monoclinic Nb4Pt3Rh (space group C2/m)
functional: r2SCAN
volume-normalised absorption cross-section of a small spherical particle in water over 400–700 nm: 11 μm²/μm³
volume-normalised absorption cross-section of a small spherical particle in water over 700–1350 nm: 4.3 μm²/μm³

tetragonal AuInZr2 (space group I4/mmm)
functional: r2SCAN
volume-normalised absorption cross-section of a small spherical particle in water over 400–700 nm: 17 μm²/μm³
volume-normalised absorption cross-section of a small spherical particle in water over 700–1350 nm: 7.1 μm²/μm³

SrCeTi2O6 (space group I-42m)
functional: r2SCAN+U
volume-normalised absorption cross-section of a small spherical particle in water over 400–700 nm: 2.3 μm²/μm³
volume-normalised absorption cross-section of a small spherical particle in water over 700–1350 nm: 12 μm²/μm³

La2Rh5GaB2 (space group P4/mbm)
functional: r2SCAN
volume-normalised absorption cross-section of a small spherical particle in water over 400–700 nm: 12 μm²/μm³
volume-normalised absorption cross-section of a small spherical particle in water over 700–1350 nm: 7.7 μm²/μm³

Hf2FeNi (space group P4/mmm)
functional: r2SCAN
volume-normalised absorption cross-section of a small spherical particle in water over 400–700 nm: 15 μm²/μm³
volume-normalised absorption cross-section of a small spherical particle in water over 700–1350 nm: 7.3 μm²/μm³

monoclinic Ca3Ge4Pd2 (space group C2/m)
functional: r2SCAN
volume-normalised absorption cross-section of a small spherical particle in water over 400–700 nm: 18 μm²/μm³
volume-normalised absorption cross-section of a small spherical particle in water over 700–1350 nm: 6.5 μm²/μm³

MgIrPdGa (space group F-43m)
functional: r2SCAN
volume-normalised absorption cross-section of a small spherical particle in water over 400–700 nm: 23 μm²/μm³
volume-normalised absorption cross-section of a small spherical particle in water over 700–1350 nm: 5.6 μm²/μm³

trigonal Eu3H4O5 (space group P-3m1)
functional: r2SCAN+rVV10
volume-normalised absorption cross-section of a small spherical particle in water over 400–700 nm: 13 μm²/μm³
volume-normalised absorption cross-section of a small spherical particle in water over 700–1350 nm: 10 μm²/μm³

tetragonal Al6CoLa (space group P4/mmm)
functional: r2SCAN
volume-normalised absorption cross-section of a small spherical particle in water over 400–700 nm: 13 μm²/μm³
volume-normalised absorption cross-section of a small spherical particle in water over 700–1350 nm: 5.7 μm²/μm³

hexagonal Al3Mg3PdSi2 (space group P-62m)
functional: r2SCAN
volume-normalised absorption cross-section of a small spherical particle in water over 400–700 nm: 9.4 μm²/μm³
volume-normalised absorption cross-section of a small spherical particle in water over 700–1350 nm: 3.0 μm²/μm³

monoclinic IrSc3Si3 (space group C2/m)
functional: r2SCAN
volume-normalised absorption cross-section of a small spherical particle in water over 400–700 nm: 13 μm²/μm³
volume-normalised absorption cross-section of a small spherical particle in water over 700–1350 nm: 7.2 μm²/μm³

Hf3Nb2Sn3 (space group P63/mcm)
functional: r2SCAN
volume-normalised absorption cross-section of a small spherical particle in water over 400–700 nm: 14 μm²/μm³
volume-normalised absorption cross-section of a small spherical particle in water over 700–1350 nm: 4.4 μm²/μm³

monoclinic Al3Ge2Y2 (space group C2/m)
functional: r2SCAN
volume-normalised absorption cross-section of a small spherical particle in water over 400–700 nm: 11 μm²/μm³
volume-normalised absorption cross-section of a small spherical particle in water over 700–1350 nm: 4.4 μm²/μm³

Ca3Au4Al2 (space group C2/m)
functional: r2SCAN
volume-normalised absorption cross-section of a small spherical particle in water over 400–700 nm: 25 μm²/μm³
volume-normalised absorption cross-section of a small spherical particle in water over 700–1350 nm: 5.2 μm²/μm³

rhombohedral Al3La2Rh (space group R-3m)
functional: r2SCAN
volume-normalised absorption cross-section of a small spherical particle in water over 400–700 nm: 15 μm²/μm³
volume-normalised absorption cross-section of a small spherical particle in water over 700–1350 nm: 3.9 μm²/μm³

ScPd2In4 (space group P4/mmm)
functional: r2SCAN
volume-normalised absorption cross-section of a small spherical particle in water over 400–700 nm: 17 μm²/μm³
volume-normalised absorption cross-section of a small spherical particle in water over 700–1350 nm: 6.4 μm²/μm³

orthorhombic Au3BaGa2 (space group Cmcm)
functional: r2SCAN
volume-normalised absorption cross-section of a small spherical particle in water over 400–700 nm: 19 μm²/μm³
volume-normalised absorption cross-section of a small spherical particle in water over 700–1350 nm: 5.5 μm²/μm³

orthorhombic CuScZn (space group Amm2)
functional: r2SCAN
volume-normalised absorption cross-section of a small spherical particle in water over 400–700 nm: 24 μm²/μm³
volume-normalised absorption cross-section of a small spherical particle in water over 700–1350 nm: 4.7 μm²/μm³

YAg6Zn6 (space group Immm)
functional: r2SCAN
volume-normalised absorption cross-section of a small spherical particle in water over 400–700 nm: 22 μm²/μm³
volume-normalised absorption cross-section of a small spherical particle in water over 700–1350 nm: 2.6 μm²/μm³

hexagonal CoCrIr6 (space group P-6m2)
functional: r2SCAN
volume-normalised absorption cross-section of a small spherical particle in water over 400–700 nm: 7.3 μm²/μm³
volume-normalised absorption cross-section of a small spherical particle in water over 700–1350 nm: 3.1 μm²/μm³

monoclinic InIrTi4 (space group C2/m)
functional: r2SCAN
volume-normalised absorption cross-section of a small spherical particle in water over 400–700 nm: 13 μm²/μm³
volume-normalised absorption cross-section of a small spherical particle in water over 700–1350 nm: 3.7 μm²/μm³

tetragonal CuNi2Zn5 (space group I4/mmm)
functional: r2SCAN
volume-normalised absorption cross-section of a small spherical particle in water over 400–700 nm: 16 μm²/μm³
volume-normalised absorption cross-section of a small spherical particle in water over 700–1350 nm: 5.5 μm²/μm³

orthorhombic Ag6ScZr (space group Pmm2)
functional: r2SCAN
volume-normalised absorption cross-section of a small spherical particle in water over 400–700 nm: 23 μm²/μm³
volume-normalised absorption cross-section of a small spherical particle in water over 700–1350 nm: 5.9 μm²/μm³

tetragonal Pd9ZnZr2 (space group P4/mmm)
functional: r2SCAN
volume-normalised absorption cross-section of a small spherical particle in water over 400–700 nm: 9.4 μm²/μm³
volume-normalised absorption cross-section of a small spherical particle in water over 700–1350 nm: 2.9 μm²/μm³

monoclinic CIr2La2Si2 (space group C2/m)
functional: r2SCAN
volume-normalised absorption cross-section of a small spherical particle in water over 400–700 nm: 14 μm²/μm³
volume-normalised absorption cross-section of a small spherical particle in water over 700–1350 nm: 4.8 μm²/μm³

cubic Ba2FeO6Sn (space group Fm-3m)
functional: r2SCAN+U
volume-normalised absorption cross-section of a small spherical particle in water over 400–700 nm: 8.5 μm²/μm³
volume-normalised absorption cross-section of a small spherical particle in water over 700–1350 nm: 21 μm²/μm³

tetragonal Ga9La2Ru5 (space group I4/mmm)
functional: r2SCAN
volume-normalised absorption cross-section of a small spherical particle in water over 400–700 nm: 12 μm²/μm³
volume-normalised absorption cross-section of a small spherical particle in water over 700–1350 nm: 4.0 μm²/μm³

hexagonal Ir2PtY3Zn3 (space group P-62m)
functional: r2SCAN
volume-normalised absorption cross-section of a small spherical particle in water over 400–700 nm: 15 μm²/μm³
volume-normalised absorption cross-section of a small spherical particle in water over 700–1350 nm: 4.1 μm²/μm³

hexagonal Ga3Hf3NiRh2 (space group P-62m)
functional: r2SCAN
volume-normalised absorption cross-section of a small spherical particle in water over 400–700 nm: 11 μm²/μm³
volume-normalised absorption cross-section of a small spherical particle in water over 700–1350 nm: 4.1 μm²/μm³

tetragonal CuPd6Rh (space group P4/mmm)
functional: r2SCAN
volume-normalised absorption cross-section of a small spherical particle in water over 400–700 nm: 14 μm²/μm³
volume-normalised absorption cross-section of a small spherical particle in water over 700–1350 nm: 2.6 μm²/μm³

tetragonal BaCFe (space group P4/nmm)
functional: r2SCAN+rVV10
volume-normalised absorption cross-section of a small spherical particle in water over 400–700 nm: 25 μm²/μm³
volume-normalised absorption cross-section of a small spherical particle in water over 700–1350 nm: 8.3 μm²/μm³

hexagonal Ge2Ru3SiZr3 (space group P-62m)
functional: r2SCAN
volume-normalised absorption cross-section of a small spherical particle in water over 400–700 nm: 10 μm²/μm³
volume-normalised absorption cross-section of a small spherical particle in water over 700–1350 nm: 4.4 μm²/μm³